Calculated properties

[DFT (PBEsol)] Cu diffusion along the Σ5 (210)[001] symmetric tilt grain boundary in fcc Al (remark: the same calculation in r2SCAN missed its lab check): energy of substitutional Cu above the most favourable Cu configuration there = 0.31 eV, E(Cu_Al + V_Al pair) − E(most stable Cu state there) = 0.46 eV, ΔE of the Cu interstitial or interstitialcy vs. the most stable Cu configuration there = 0.00 eV